First-principles data

| Crystal | Symmetry | Case | Method | Remark | Result |
|---|---|---|---|---|---|
| NH3(ads) → NH2(ads) + H(ads) on the Mo(321) surface | - | - | non-spin-polarized r2SCAN+rVV10//rev-vdW-DF2 | the same calculation in rev-vdW-DF2 missed its lab check; these minima needn't be the lowest | forward barrier height from the neighbouring reactant-side minimum to the transition state 0.622 eV; reverse activation barrier from the local minimum immediately after the transition state 2.092 eV |
| EtSH adsorbed on α-cristobalite SiO2(101) with 2.4 OSiMe3 and 2.4 OH per nm² | - | adsorbed as the whole molecule, 0.61 per square nanometre | r2SCAN+rVV10 | one of several forms of this termination | Q_Bader(adsorbate), net 0.04 e; vacuum level shift upon adsorption -0.24 eV |
| clean Si(111)-2×2 adatom surface | - | reaction Si2H6(g) → Si2H5* + H* (dissociative adsorption; Si2H5 goes to the Si rest atom and H to the Si adatom) at an adatom and the nearest rest atom (bare Si and bare Si), 1.54 nm² supercell | r2SCAN+rVV10 | not checked against measurements | precursor-state adsorption energy before reaction (negative = bound) -0.36 eV; reaction energy relative to the separated reactants -2.09 eV |
| clean NiSi(010) surface (indexed in Pnma with b as the shortest axis) | - | surface Ni atom (bonded to 5 Si, and to Ga of the adsorbate; 0.1 Å below the adsorbate-free surface's top heavy atom) beside intact adsorbed GaMe3, areal coverage of 0.89 per square nanometer | r2SCAN ΔSCF on r2SCAN+rVV10 geometries | its lab check passed, but had no case like this; the thin slab distorts; the surface is metastable, as it has a lower form; at best metastable, as a reacted form is lower | E_B(Ni 2p3/2) − E_B(substrate Ni 2p3/2) -0.59 eV; initial-state term of ΔE_B(Ni 2p3/2) relative to the substrate line -0.57 eV; core-hole screening contribution to the Ni 2p3/2 BE shift relative to the substrate signal -0.02 eV |
| polar orthorhombic (Pca21) Hf0.5Zr0.5O2 with Ge on 6.25% of the cation sites | - | epitaxially strained to the (111) plane of the polar phase at +1% biaxial strain, in its own lowest-energy orientation, single Hf15Zr15Ge2O64 SQS | GGA-PBEsol | not checked against measurements | energy difference from the polar Pca2_1 film, E − E_film(Pca2_1) 0.0 meV per formula unit |
| amorphous Al2O3 with 7.2×10¹⁴ OH/cm² | - | MoCl5 adsorbed on a full inhibitor layer of bis(dimethylamino)dimethylsilane (bound by SiMe2(NMe2)2 + H* → SiC4H12N* + C2H7N; 1.8 per nm²), surface cell area 1.11 nm² | optB88-vdW//r2SCAN+rVV10 | not checked against measurements; it binds more strongly between the inhibitors; one patch of a glass that a learned potential made; the slab has a lower form | non-dissociative adsorption energy (negative if bound) -0.84 eV |
| near-interface Ge DB (three Ge back bonds) with extra F in Al2O3/Ge(001) | - | in the germanium, 0.3 Å away from interface 1 with Al2O3, top (001) face | HSE | one site in one model; shallow levels aren't counted; a lower structure may be missing; the passivant also bonds to other atoms; includes a wider rearrangement of the stack | charge state stable for all Fermi levels in the Ge band gap 0.00 e |
| gaseous Hf(MeCp) | - | name: (methylcyclopentadienyl)hafnium | ωB97M-V//ωB97X-D3(BJ) | a ground state's spin is unsure; more diffuse functions might bind the anion more | contribution of hafnium 5d atomic orbitals to the molecular orbital holding the excess electron in the relaxed anion 78 %; contribution of carbon 2p atomic orbitals to the molecular orbital holding the excess electron in the relaxed anion 16 %; added-electron orbital character not attributable to occupied free-atom shells (geometry-optimized anion) 4 %; root-mean-square radius of the excess electron's orbital at the optimized anion geometry 1.9 angstrom |
| surface reaction AlHCl2* → AlHCl* + Cl* on the Al-terminated γ-TiAl(110) surface | - | - | optB88-vdW//rev-vdW-DF2 | the same calculation in rev-vdW-DF2 missed its lab check | E_a from the adsorbed reactant 0.38 eV; apparent activation barrier, referenced to the gas-phase reactant -1.55 eV |
| clean (100) surface of TiN | - | Hf atom (bonded to 4 Br, and to N of the surface) of intact adsorbed HfBr4, areal coverage of 0.86 per square nanometer | r2SCAN+rVV10 | - | internuclear distance of the hafnium-bromine bond 2.60 angstrom; r(Hf_ads–N_surf) 2.03 angstrom; vertical distance above the highest heavy atom of the adsorbate-free surface 2.2 angstrom |
| amorphous Si36O75H6 cell representing SiO2 with one OH per six silicon atoms | - | one N2 molecule, diffusion bottleneck of a single cell, in an Si7O7 ring, centered 2.01 Å from the closest atom of the guest-free glass, closest contact d(N–O) = 2.50 Å | rev-vdW-DF2 on r2SCAN+rVV10 geometries | not checked against measurements; the glass is a bond-switching model | permeation barrier (highest point on the lowest-barrier path through the glass, relative to the free gas) 1.20 eV; E_a for diffusion (highest transition state on the easiest route through the glass vs. the most stable site) 1.40 eV |
| Ce-doped antipolar orthorhombic Pbca Hf0.5Zr0.5O2 with 18.8% of the cation sites occupied by Ce | - | zero pressure, one Hf13Zr13Ce6O64 SQS | r2SCAN+rVV10 | not checked against measurements | total energy difference with respect to the polar Pca2_1 polymorph -4.2 meV per formula unit |
| adsorbed NO on the Si-terminated (112) surface of tetragonal MoSi2 | - | supercell area of 1.24 nm² | rev-vdW-DF2 | the surface itself rearranges; at best metastable in rev-vdW-DF2 | work function for an areal density of 6.5 adsorbates per nm² 6.05 eV; average Bader charge per adsorbate at a coverage of 6.5 nm⁻² -2.15 e |
| bare W(110) surface | - | reaction HfCl4 → HfCl3* + Cl* at a full inhibitor layer of hexanethiol (bound by HexSH → C6H13S* + ½ H2; 6.1 per nm²), less one molecule per cell,, surface cell area 1.48 nm² | r2SCAN+rVV10 | not checked against measurements; the inhibitors move aside, over an unknown barrier; the reference layer relaxed to a lower form | reaction energy from the separated reactants to the adsorbed products -0.84 eV |
| low-density non-crystalline InGaZnO4 (mass density 4.75 g/cm³) | - | O atom (bonded to 1 In, 1 Ga and 1 Zn; to 2 In, 1 Ga and 1 Zn without the defect; 3.28 Å from the defect) at an O vacancy holding one H (charge -1; as H on metal; the missing O was bonded to 3 In; nearest metals In at 2.0 Å, In at 2.6 Å, In at 2.9 Å, Zn at 3.1 Å and In at 3.6 Å) | r²SCAN | such values missed their lab check; a learned potential made the glass; metals trap two of the electrons, and in HSE06 such forms are almost never as stable as charge +1; the sign means little, as η is near 1 | oxygen-17 quadrupolar coupling C_Q 3.34 MHz; EFG asymmetry parameter η 0.99 |
| the reaction HCOOH* → HCO* + OH* on Rh(111) precovered with 9.9 CO per nm² | - | 1.01 nm² cell | optB88-vdW//rev-vdW-DF2 | the same calculation in rev-vdW-DF2 missed its lab check on clean surfaces' barriers; the barrier may be too high, as the path starts above the reactants' lowest state | E_a from the adsorbed reactant 1.47 eV; reverse barrier referenced to the products adsorbed separately 0.64 eV; apparent activation barrier, referenced to the gas-phase reactant 0.50 eV |
| hydroxylated hexagonal La2O3(0001), with 10.0 OH per nm² | - | - | HSE06 ΔSCF on r2SCAN+rVV10 geometries | its lab check passed, but had no case like this; one of several forms of this termination; the surface is metastable, as it has a lower form; the substrate's O line converged slowly | O 1s core-level binding energy of an interior atom about 6 Å below the surface (relative to vacuum, calibrated against one experimental peak) 532.00 eV |
| single Co atom on freestanding 1H-WS2 monolayer with one S vacancy in the top S layer | - | adsorbed from above, 80-atom sheet supercell | HSE06+rVV10 on r2SCAN+rVV10 geometries | - | highest occupied molecular orbital (HOMO) energy with respect to the vacuum on the atom's side of the sheet -5.78 eV; E_LUMO − E_vac (atom side) -4.11 eV |
| Al2O3 on arsenic-terminated (001) In0.5Ga0.5As | - | Al atom (bonded to 4 O at 1.82 to 2.01 Å and 1 As at 2.50 Å; 1.3 Å into the amorphous Al2O3 from the interface) in a stack | r2SCAN ΔSCF on HSE06 geometries | atoms' shifts narrowly missed their lab check; one small model of the interface; the alloy is an ordered stand-in; the frozen core made Al's shifts 12% off in test molecules | Al 2p core-level shift with respect to the mean binding energy in the a-Al2O3 interior -0.68 eV |
| N segregated at the Σ3 (111)[1-10] symmetric tilt grain boundary in fcc Cu | - | one solute per 0.66 nm² of boundary area | r²SCAN | only its sign was checked against measurements | Rice-Wang ΔW_sep per solute, most favorable free-surface site on either side of the fracture (< 0 embrittling) -0.59 eV; work of separation with solute minus that without, per area (solute at the most stable site of either fracture surface) -0.14 J m-2 |
| gaseous Ru(OAc)2 | - | name: bis(acetato)ruthenium | r2SCAN-D4//ωB97X-D3(BJ) | the singlet is spin-contaminated, so the true gap is probably about twice this | E_el(S = 0) − E_el(S = 1) 0.35 eV |
| Zr-doped wurtzite AlN with Zr on 6.25% of cation sites and charge-compensating vacancies on 2.08% of cation sites | - | (0001) film, +2% epitaxial strain, one Al44Zr3N48 SQS supercell | r2SCAN+rVV10 | this method missed its lab check | kt² 17.7 % |
| C | Fd-3m | O_i | DD-RSH-CAM | a further charge may be stable; a lower state may be missing; this method missed its lab check | stable dopant charge state q (the only one) 0.00 e |
| the gas-phase reaction B(CH2Ph)Cl2 → BCl2 + CH2Ph | - | - | ωB97M-V//PBE0-D3(BJ) | not checked against measurements | enthalpy of bond dissociation at 298 K 392.4 kJ/mol; reaction Gibbs energy, Δ_rG, at T = 298 K and p = 1 bar 338 kJ/mol; reaction Gibbs energy, Δ_rG, at T = 500 K and p = 1 bar 299 kJ/mol; reaction Gibbs energy, Δ_rG, at T = 700 K and p = 1 bar 259 kJ/mol |
| GeCl4 on clean NiAl(110) | - | adsorbed as the whole molecule, 1.08 per square nanometre | r2SCAN+rVV10 | at best metastable, as a reacted form is lower in r2SCAN+rVV10 | E_def(surface) 0.00 eV; ΔE_def of the adsorbate 0.00 eV; interaction energy between the distorted adsorbate and distorted surface -0.40 eV; nonlocal correlation contribution to the adsorption energy (dispersion) -0.30 eV; zero-point energy change upon adsorption (ΔZPE) 0.00 eV; highest adsorbate harmonic frequency 450 cm-1 |
| bare Ru(0001) surface | - | bis(ethylcyclopentadienyl)ruthenium adsorbed, surface cell area 1.01 nm² | r2SCAN+rVV10 | crowded by its periodic images; the adsorbed molecule has a nearly broken bond | nearest molecule-to-surface Ru-Ru distance 2.46 angstrom; shortest C–Ru distance between the molecule and the surface (C in the molecule, Ru in the surface) 2.14 angstrom; maximum Ru-C bond strain in the molecule on adsorption 82 %; net Bader charge of the adsorbed molecule -0.47 e |
| monoclinic β-Ga2O3 (C2/m) with 2.78% of the O atoms replaced by Br (1.6×10²¹ cm⁻³) | - | periodic array of neutral dopants, site beside 3 Ga (1 of them tetrahedral), at the undoped r2SCAN lattice, no spin-orbit coupling | TASK on r2SCAN geometries | not checked against measurements; forms that distort the whole host were lower | Fermi level position above the CBM (pristine host, same electron density, compensating jellium) 1.288 eV |
| gas-phase reaction Zr(MeCp)(OtBu)3 → Zr(MeCp)(OH)(OtBu)2 + Me2C=CH2 | - | - | ωB97M-V//PBE0-D3(BJ) | not checked against measurements | molar enthalpy of reaction, Δ_rH_m, at 298 K 75.7 kJ/mol; reaction Gibbs energy, Δ_rG, at T = 298 K and p = 1 bar 22 kJ/mol; reaction Gibbs energy, Δ_rG, at T = 500 K and p = 1 bar -18 kJ/mol; reaction Gibbs energy, Δ_rG, at T = 700 K and p = 1 bar -58 kJ/mol |
| amorphous oxide of In and Ga in the atomic ratio 1:2 | - | Ga atom (bonded to 5 O; 3.66 Å from the defect) at an O vacancy (charge +2; the missing O was bonded to 2 In and 2 Ga; nearest metals In at 2.1 Å, Ga at 2.4 Å, Ga at 2.5 Å, In at 2.5 Å and Ga at 3.6 Å) | r²SCAN | not checked against measurements; a learned potential made the glass; without the cell's charged background, about 0.2 eV higher per unit of positive charge; with the core hole its sign may differ | initial-state Ga 1s core-level binding energy shift relative to the Ga average in the defect-free film -0.22 eV; initial-state contribution to the Ga 1s binding energy shift, referenced to the same atom with no defect present 0.17 eV |
| Si:HfO2 in the monoclinic P21/c structure at 6.25% cation substitution, the dopants filling consecutive adjacent cation planes normal to the polar phase's c axis | - | unstrained Hf30Si2O64 supercell | r2SCAN+rVV10 | not checked against measurements | total energy difference with respect to the polar Pca2_1 polymorph -28.6 meV per formula unit |
| gas-phase reaction SiMe3(SiH3) → SiMe2(SiH3) + Me | - | - | a collision-limit estimate on r2SCAN-D4//PBE0-D3(BJ) | not checked against measurements | log10 of the upper-bound first-order rate constant (s⁻¹) in the high-pressure limit at 200 °C -18.4; log10 of the upper-bound first-order rate constant (s⁻¹) in the high-pressure limit at 300 °C -11.9; log10 of the upper-bound first-order rate constant (s⁻¹) in the high-pressure limit at 400 °C -7.3 |
| amorphous Ta2O5 | - | one H2O molecule, at one cell's bottleneck, centred 1.58 Å from the nearest atom of the undisturbed glass, closest contact H to O 1.45 Å | rev-vdW-DF2 on r2SCAN+rVV10 geometries | not checked against measurements; a learned potential made the glass; bonds of the glass change; for the intact gas, which may also react with the glass; the gas reacts beyond the saddle; one of the path's saddles is unconfirmed, so the barrier may be too low; a lower path may be missing | permeation barrier (highest point on the lowest-barrier path through the glass, relative to the free gas) 1.63 eV; E_a for diffusion (highest transition state on the easiest route through the glass vs. the most stable site) 2.27 eV |